HSE06 gives the Au<sub>3</sub>Cu<sub>4</sub>Rh(100) surface (#12) (6.0 Å film) a WF of 4.8 eV.

PBEsol gives the tetragonal palladium(II) fluoride(001) surface (3.5 Å film) a WF of 5.5 eV.

LDA gives the AuGaZn<sub>2</sub>(110) surface (#123) (9.8 Å film) a WF of 4.6 eV.

vdW-DF2 gives a neutral Pb vacancy in a sheet of In2PbF4 (28-atom cell) a WF of 5.4 eV.

TASK predicts that the FeIr<sub>2</sub>Ti<sub>3</sub>(101) surface (#123) (14.0 Å film) has a WF of 3.1 eV.

HSE06 predicts that the Al<sub>4</sub>InY<sub>5</sub>(110) surface (#123) (10.1 Å film) has a WF of 3.3 eV.

r²SCAN gives the (101) surface of V2MoAu (P4/nmm) (9.0 Å film) a WF of 4.2 eV.

r²SCAN predicts that the Ge<sub>3</sub>IrSr(100) surface (#107) (13.3 Å film) has a WF of 3.9 eV.

HISS predicts that the Ba<sub>2</sub>CaO<sub>6</sub>Ta(010) surface (#12) (11.9 Å film) has a WF of 6.8 eV.

r2SCAN+SOC predicts that the In<sub>3</sub>ScTi<sub>3</sub>(0001) surface (#176) (4.7 Å film) has a WF of 4.2 eV.

PBEsol predicts that the ScZn<sub>6</sub>Zr<sub>2</sub>(10-10) surface (#191) (12.8 Å film) has a WF of 4.4 eV.

PBEsol predicts that the neutral Cl vacancy in a sheet of Cl<sub>4</sub>ORuTl (28-atom cell) has a WF of 6.3 eV.

HSE06 predicts that the CuIn<sub>5</sub>(100) surface (#140) (7.0 Å film) has a WF of 4.0 eV.

MS0 predicts that the Ga<sub>2</sub>Mg<sub>4</sub>Sr(100) surface (#65) (11.3 Å film) has a WF of 3.7 eV.

N12 predicts that a (001) thin film of Bi<sub>2</sub>Pd<sub>4</sub>Sr (about 11 Å thick (on the ordered crystal's own axes), with Sb for the outermost Bi) has a WF of 3.6 eV.

LDA predicts that the CuIr<sub>2</sub>Sc<sub>3</sub>(110) surface (#123) (8.9 Å film) has a WF of 3.7 eV.